Compound	System	Functional	Vertical position of N above the clean surface's outermost atoms [angstrom]	N–Si NN distance [angstrom]	N–Sc NN distance [angstrom]	Nearest-neighbor N–N distance between this atom and the rest of the layer [angstrom]	q_Bader(N) [e]
transition state of nitrogen in-diffusion at the scandium-terminated ScSi(010) surface	axes c < a < b, the most weakly bound atom of an adsorbed layer of 10.3 N atoms/nm² (6 per cell), with the others left on the surface, between its most stable site up to 2.15 Å deep and that 2.15 to 4.3 Å deep	rev-vdW-DF2	-1.79	1.81	2.15	3.16	-2.07